Computed values

crystal, case, method, energy of mixing from NbWSe4 and NbWTe4 as such sheets [meV/atom]
Nb1 Se2 Te2 W1, 2D slab, PBEsol, 2.012